Simulation summary

Calculations on the band of the skeletal bend at CH bonded to two C and O (mixed with the skeletal bend at Hf bonded to five O; the lower in wavenumber of 2 such; one mode per cell) at the reacting site after the step O-H* + Hf(OiPr)4 → O-Hf(OiPr)3* + iPrOH on Q³ α-cristobalite SiO$_{2}$(101) surface (4.9 SiOH nm⁻²) (in-plane cell area of 1.6 nm²) with r²SCAN+rVV10 (remark: such values missed their lab check in r2SCAN+rVV10; the product may have lower forms) yield a harmonic wavenumber of 348 cm-1 and a harmonic wavenumber with D in place of H of 301 cm-1.